Computed values

When RuTeSe (P2$_1$/c) is calculated with r2SCAN, the formation energy is -0.44 eV/atom.
When PtPd$_2$Ca (R$\bar{3}$m) is calculated with r2SCAN, the formation energy is -0.62 eV/atom.
When Ca5In2As (I4/mcm) is calculated with r2SCAN, the formation energy is -0.64 eV/atom.
When Na$_2$CsSbS$_4$ (I$\bar{4}$2m) is calculated with r2SCAN+rVV10, the formation energy is -1.00 eV/atom.
When RbHoSnTe3 (P21/m) is calculated with r2SCAN+rVV10, the formation energy is -1.17 eV/atom.
When Ag$_2$CdC$_2$O$_6$ (R$\bar{3}$) is calculated with r2SCAN, the formation energy is -1.11 eV/atom.
When Ni$_2$LiTeO$_6$ (R3) is calculated with r2SCAN+U, the formation energy is -1.35 eV/atom.
We ran r2SCAN on Nd2W2O9 (P21/c) and found that its formation energy is -2.99 eV/atom.
When AgTe$_2$Se (R3m) is calculated with r2SCAN+rVV10, the formation energy is 0.04 eV/atom.
When YCaSi$_3$ (Cmcm) is calculated with r2SCAN, the formation energy is -0.56 eV/atom.
We ran r2SCAN on NbTl$_3$F$_8$ (P6$_3$mc) and found that its formation energy is -2.73 eV/atom.
When La$_2$CaO$_4$ (Fd$\bar{3}$m) is calculated with r2SCAN, the formation energy is -3.39 eV/atom.
We ran r2SCAN+rVV10 on SrAgScTe2Se (Cmcm) and found that its formation energy is -1.39 eV/atom.
We ran r2SCAN on AuZr$_3$S (Cmcm) and found that its formation energy is -1.02 eV/atom.
We ran r2SCAN on Cs6Ag2O (P63mc) and found that its formation energy is -0.32 eV/atom.
We ran r2SCAN+U on FeRbP$_3$O$_9$ (P1) and found that its formation energy is -2.39 eV/atom.